Calculated properties

compound, case, method, z(7.27 fs) − z(0) for AlF [Å], z(15.98 fs) − z(0) for AlF [Å], z(24.77 fs) − z(0) for AlF [Å], z(36.08 fs) − z(0) for AlF [Å], z(47.72 fs) − z(0) for AlF [Å], z(59.19 fs) − z(0) for AlF [Å]
"aluminum (100) (clean starting surface, added fluorine coverage 12.6 nm⁻²)", "recoil ejection of AlF from the surface, kick along the outward normal to the group AlF as a whole with ligands that it shared with its neighbours, which has 5 Al-F, 2 Al-Al and 1 F-Al bonds to the surface and whose Al lies 1.16 Å below the highest atom, 1.27 nm² cell at 0 K, one trajectory after a recoil of 13.35 eV", r2SCAN molecular dynamics, 0.53, 1.05, 1.50, 2.03, 2.54, 3.01